Calculated properties

HSE06-D3(BJ)//r2SCAN+rVV10 gives the reaction Al* + 3 F* + 3 NH3(g) → Al vacancy + Al(NH2)3(g) + 3 HF(g) at a top Al atom (originally bonded to 6 F) on α-AlF3(01-12) at the hexacoordinated surface site (surface unit cell of 1.92 nm²) (remark: r2SCAN+rVV10 missed its lab check on which materials etch) an overall reaction energy per atom removed of 8.16 eV.
rev-vdW-DF2//r2SCAN+rVV10 predicts that the etch reaction ZrF4(s) + iPrOH(g) → ZrF3(OiPr)(g) + HF(g) of bulk ZrF4 (C2/c) (remark: only r2SCAN+rVV10 has a lab check's verdict) has an overall reaction energy per atom removed of 2.21 eV.